Calculated properties

r²SCAN predicts that TiBaTe3 (P63/mmc) has a volume of 32.6 Å^3/atom.
PBEsol predicts that the (0 1 0) surface plane of ZnCd2MgS4 (Cm) (6.0 Å thick layer) has an E_vac − E_CBM of 3.74 eV.
PET-OMat-S (machine-learned potential) gives Se substituting for As (next to 3 B and 1 Ga) in InGaBAs3 (P3m1) (1 in 12) a ΔE_sub of -0.54 eV.
PBEsol gives W2MoN3 (P3m1) a density of electronic states g(E) within roughly 0.4 eV on either side of the Fermi level of 0.689 states/eV per atom.
As measured, undoped BeTe (F-43m) has a band gap of 2.8 eV (indirect). PBE gives Se_Te in B3 beryllium telluride (1 out of 16) a computed largest gap near E_F of 1.978 eV and a computed E_gap (HOMO-LUMO) of 1.978 eV.
r²SCAN gives In2YNa3S6 (C2/m) a volume of 21.5 Å^3/atom.
PBE predicts that the (0 0 1) surface plane of froodite (PdBi2) (5.6 Å thick layer) has a mean nearest-neighbor separation of 2.810 angstrom, a distance between the top and bottom atomic planes of the slab of 3.356 angstrom and a minimum interatomic distance of 2.807 angstrom.
HSE06@PBE predicts that the (0 0 1) surface plane of GeSi3O8 (Immm) (9.2 Å thick layer) has an E_vac − E_CBM of 4.91 eV.
PBEsol predicts that the (0 1 0) surface plane of GeSi2 (Imma) (5.8 Å film with H-terminated surfaces) has an E_vac − E_CBM of 3.25 eV.
revPBE gives TaScB2 (Pmn21) (remark: doubtful: it includes the strain energy of another functional's geometry) an E_form of -0.65 eV/atom.
r²SCAN gives the (1 0 0) surface plane of AlB2N3 (I-4m2) (8.1 Å thick layer) an E_vac − E_CBM of 3.76 eV.
PBEsol predicts that the (11-20) surface plane of InScY2N4 (R-3m) (8.4 Å thick layer) has a computed bandgap of 0.58 eV.
PBEsol predicts that the (1 0 0) surface plane of Ni2LaGe2 (I4/mmm) (6.2 Å thick layer) has a mean nearest-neighbor separation of 2.456 angstrom, a distance between the top and bottom atomic planes of the slab of 4.295 angstrom and a minimum interatomic distance of 2.251 angstrom.
PBEsol gives chalcopyrite InGaP2 (I-42d) a lattice parameter along the a axis of 5.667 angstrom, a length of lattice vector c of 11.24 angstrom, a D_calc of 4.535 g/cc, a mean nearest-neighbor separation of 2.407 angstrom and a minimum interatomic distance of 2.363 angstrom.
PBEsol predicts that the (100) surface of GaNO4 (I-4) (6.8 Å film) has a γ_surf of -0.34 J/m^2.
rev-vdW-DF2 predicts that a sheet of SnGeSe2 (Pmc21) (2 layers) (remark: doubtful) has a VBM depth below vacuum of 4.22 eV.
As measured, KNbO3 (Amm2) has a = 4.007 Å (perovskite, on the paper's own axes). PBE predicts that KNbO3 (Amm2) has a lattice parameter along the a axis of 3.984 angstrom, a cell length b of 5.785 angstrom and a length of lattice vector c of 5.820 angstrom.
Experiment gives GeO2 (rutile, P42/mnm) a band gap of 4.68 eV. SCAN gives beta-quartz germanium(IV) oxide a computed bandgap of 3.85 eV.
PBE predicts that Si_In (next to 3 P and 1 Sb) in In4PAsSb2 (R3m) (6.25% Si-doped, under -0.5% (0001) epitaxial strain) has a density of electronic states g(E) within roughly 0.4 eV on either side of the Fermi level of 0.126 states/eV per atom.
PBEsol predicts that SnCdTe2 (R-3m) has a lattice parameter along the a axis of 4.353 angstrom, a length of lattice vector c of 20.98 angstrom, a D_calc of 7.039 g/cc, a mean nearest-neighbor separation of 3.037 angstrom and a minimum interatomic distance of 3.011 angstrom.
PBEsol predicts that NiSi2 (Fm-3m) has a density of electronic states g(E) within roughly 0.4 eV on either side of the Fermi level of 0.289 states/eV per atom.
rev-vdW-DF2 predicts that Sc_Mo in MoWTe4 (P-3m1) (doped with 16.7% scandium) (remark: doubtful: the moment doesn't fit the electron count, so bands are partly filled on this k-mesh) has a total spin magnetic moment of the cell of 1.604 μ_B and a largest local magnetic moment (spin contribution) of 0.445 μ_B.
PBEsol predicts that the (1 1 0) surface plane of rutile zinc(II) fluoride (P42/mnm) (6.7 Å thick layer) has an E_vac − E_CBM of 5.07 eV.
PBEsol gives V_W^{×} in TaWN2 (P-6m2) (periodic cell with 36 atoms) a density of electronic states g(E) within roughly 0.4 eV on either side of the Fermi level of 0.190 states/eV per atom.